Simulation summary

| formula | symmetry | case | theory | remark | result |
|---|---|---|---|---|---|
| the gas-phase dissociation BiI⁺ → Bi⁺ + I | - | - | ωB97M-V//ωB97X-D3(BJ) | not checked against measurements; an atom's spin-orbit lowering may be too small | D(0 K) 1.44 eV |
| Si-I | - | nickel at a substitutional site, charge -1, spin 1/2, about Cs symmetry, nucleus: Si with 4 Si at 2.35 to 2.36 Å, 3.85 Å from the atom with the most spin, mean of 2 alike | HSE06 hybrid DFT | not the lowest state that a search found; the ground state is unsure; the isotropic part lacks core polarization | Fermi-contact hyperfine coupling a for silicon-29 -26.4 MHz; silicon-29 dipolar hyperfine coupling constant (A∥ − A_iso)/2 -3.43 MHz |
| lone antimony atom on a free-standing one-layer 1T-SnS₂ membrane with one missing S atom in the top face | - | - | RPBE on r2SCAN+rVV10 geometries | the same calculation in r2SCAN+rVV10 missed its lab check | E_sheet + E_free atom − E_sheet+atom at the most stable site 1.52 eV; saddle-point energy for permeation relative to the free atom 0.52 eV; relative energy of the deepest site (zero: adatom on pristine sheet) -1.06 eV; transition-state energy for passing through the sheet, relative to an adatom on the pristine sheet 0.98 eV |
| one Zn atom on free-standing monolayer 1T-HfS2 with one S vacancy in the upper face | - | where it lands from above, in a periodic sheet of 47 atoms | HSE06+rVV10 on r2SCAN+rVV10 geometries | - | HOMO energy referenced to vacuum at the atom-bearing face -4.91 eV; absolute LUMO level on the vacuum scale, atom side -4.62 eV |
| amorphous-phase AlN | - | reaction Al-N + NH3 → Al-NH2 + H-N of one molecule with one Al-N bond, at one 2.06 Å bond picked as typical, with the attacked Al bonded to 4 N, and the leaving N to 5 Al at angles of 90°, 96°, 110° and 154° to the bond | r2SCAN+rVV10 | this method missed its lab check on reaction energies; a learned potential made the glass; other bonds change too; the search is unsure in glasses with a metal; the molecule falls apart with no barrier; includes a lasting rearrangement of the glass | reaction energy ΔE referenced to the isolated molecule and the bare glass, negative if favorable 3.01 eV |
| an isolated pair of neutral Ne and Fe atoms | - | lowest electronic state found, relative to the separate atoms | scalar-relativistic r2SCAN | not checked against measurements | pair potential V(r) at r = 0.45 Å 719.8 eV; pair potential V(r) at r = 0.5 Å 514.6 eV; pair potential V(r) at r = 0.6 Å 282.8 eV; pair potential V(r) at r = 0.7 Å 169.8 eV; pair potential V(r) at r = 0.8 Å 107.7 eV; pair potential V(r) at r = 0.9 Å 68.96 eV |
| CH₃NH₂* decomposition to CH₃* + NH₂* on an Si-terminated PtSi(011) slab with axes labelled so that b < a < c | - | - | r2SCAN+rVV10//rev-vdW-DF2 | not checked against measurements | reaction energy for separately adsorbed reactants and products -1.47 eV |
| amorphous InGaZnO₄ quenched at 270 K/ps | - | In atom (bonded to 6 O; to 5 O without the defect; 2.73 Å from the defect) at interstitial H (charge -1; as a hydroxyl; nearest metals In at 2.7 Å, In at 2.8 Å, Ga at 3.2 Å, In at 3.5 Å and Zn at 3.5 Å) | HSE06 on r2SCAN geometries | such values missed their lab check, which had only other elements; a learned potential made the glass; it may ionize in a larger cell; metals trap two of the electrons, and in HSE06 such forms are almost never as stable as charge +1 | ¹¹⁵In NQCC (C_Q) 239 MHz |
| L12 ZnPt₃ | Pm3̄m | r2SCAN structure | DFT (PBEsol) | - | resistivity–mean free path product, constant-λ approximation 6.81 ×10⁻¹⁶ Ω m² |
| Al/Ir-terminated IrAl(110) with adsorbed Al(CH₃)F₂ | - | - | optB88-vdW//rev-vdW-DF2 | the same calculation in rev-vdW-DF2 missed its lab check | E_ads (negative if bound) -2.13 eV; formation energy relative to Al(s), CH₄(g), HF(g) and H₂(g) -4.48 eV |
| hexagonal MoP | P6̄m2 | freestanding nanowire (growth direction [0001], diameter 0.59 nm), 6 atoms per repeat, as Mo3P3, 300 K, current along the wire | PBEsol on rescaled r2SCAN geometries | not checked against measurements; very sensitive to the Fermi level | conductance in the ballistic limit 1.06 G₀; ballistic Landauer conductance per cross-sectional area G/A 0.305 ×10¹⁵ S/m²; ballistic conductance per area normalized to the bulk value 0.402; conductivity ratio σ/σ_bulk assuming equal, constant relaxation times 0.495 |
| bare monoclinic-phase HfO₂ (001) substrate | - | Cl atom (bonded to Hf of the surface; accepting an H bond from O) of reacted HCl (split into Cl (on Hf) and H (on O)), coverage 0.95 per nm² | r2SCAN on r2SCAN+rVV10 geometries | the surface is metastable, as it has a lower form; other products may be lower | net Bader charge of the chlorine atom in the ground state -0.69 e; Cl Bader charge (core-hole state, incl. hole charge) 0.06 e; adsorbate Bader electron gain in the core-hole state (overstates charge transfer) 0.25 |